Simulation summary

TiNb [Cmmm] | HSE | calculated energy band gap 0.00 eV
Sr5MgO6 [C2/m] | PBEsol+D3 | calculated energy band gap 3.37 eV
Nb4CN3 [P2/m] | HSE | calculated energy band gap 0.00 eV
CsYTl2I6 [R3] | GW (G0W0@HSE06) | calculated energy band gap 4.98 eV